First-principles data

| Crystal | Case | Theory | IP [eV] |
|---|---|---|---|
| CdCl2 | sheet, -1% biaxial strain in its plane | vdW-DF2 | 8.43 |